DFT results

At the r²SCAN+rVV10 shifted to the HSE06 gap level, K2TcBr5Cl (I4mm) shows a n∞ of 2.05, an ε∞ of 4.20, a real part of the complex refractive index at 589 nm of 2.21, a birefringence Δn at long wavelengths of 0.051, a Δn(589 nm) of 0.074 and a lowest photon energy with direct absorption coefficient α_dir ≥ 1 μm⁻¹ of 2.87 eV.
According to r²SCAN+rVV10, RbTlSe5 (Cm) has an elastic tensor component C44 of 10.6 GPa, an elastic tensor component C55 of 17.5 GPa, an elastic tensor component C66 of 16.8 GPa, an elastic tensor component C15 of -4.9 GPa, an elastic tensor component C25 of -5.7 GPa and an elastic tensor component C35 of 0.9 GPa.